Formula	Symmetry	System	Theory	Remark	Result
tetragonal Ga₆Zn₂Ba	P4/mmm, #123	Ge_{Ga} defect (10-fold site), 1 in every 24 substituted	hybrid DFT (HSE06)	-	D(E) averaged from about 0.4 eV below to about 0.4 eV above EF 0.298 states/eV per atom
hexagonal SnNi₂	P6₃/mmc, #194	Pd_{Ni} defect (11-fold site), 1 in every 24 substituted	DFT-PBEsol	-	D(E) averaged from about 0.4 eV below to about 0.4 eV above EF 0.594 states/eV per atom
trigonal W₇V₂	P3̄m1, #164	-	SCAN	-	D(E) averaged from about 0.4 eV below to about 0.4 eV above EF 0.418 states/eV per atom
tetragonal PdPtRhNb	I4̄m2, #119	Ir_{Rh} defect, 11.1% Ir doping	r2SCAN+SOC	-	D(E) averaged from about 0.4 eV below to about 0.4 eV above EF 0.637 states/eV per atom
Ti2Pt2Cu2InAl	P-4m2	W substituting for Ti (14-fold site), 1 in 8	HISS	doubtful	D(E) averaged from about 0.4 eV below to about 0.4 eV above EF 0.201 states/eV per atom
L10 CuAu	-	-	HSE12	-	D(E) averaged from about 0.4 eV below to about 0.4 eV above EF 0.222 states/eV per atom
trigonal Sc₆O	P3̄1m, #162	-	DFT (r2SCAN)	-	D(E) averaged from about 0.4 eV below to about 0.4 eV above EF 1.355 states/eV per atom
tetragonal CoRh₅La₈	I4̄, #82	Ag_{Rh} defect (site 1 of 2), 1 in every 10 substituted	HSE12s	-	D(E) averaged from about 0.4 eV below to about 0.4 eV above EF 0.497 states/eV per atom
monoclinic Au₁₁CuSi₂	Cm, #8	dopants on nearby sites	DFT (r2SCAN)	-	D(E) averaged from about 0.4 eV below to about 0.4 eV above EF 0.300 states/eV per atom; pair interaction energy (negative = attractive) 0.013 eV
orthorhombic Nb₅Si₂P	Fmmm, #69	-	r2SCAN+rVV10	-	D(E) averaged from about 0.4 eV below to about 0.4 eV above EF 0.484 states/eV per atom
trigonal Sn₃HfS₇Te	P3m1, #156	In_{Hf} defect, 1 in every 4 substituted	DFT (r2SCAN)	-	D(E) averaged from about 0.4 eV below to about 0.4 eV above EF 0.204 states/eV per atom
cubic Mo₁₅Ta	Pm3̄m, #221	-	DFT (LDA)	-	D(E) averaged from about 0.4 eV below to about 0.4 eV above EF 0.622 states/eV per atom